Computed values

Q: What does PBE give for Co3Sn2S2 [R-3m] (spins ferromagnetic)?
A: The formation enthalpy is -0.34 eV per atom.

Q: What does SevenNet-0 (machine-learned potential) give for LiBiTi2O6 [R3] (-2% biaxial strain in the (0001) plane)?
A: The mean atomic volume is 11.5 Å^3/atom.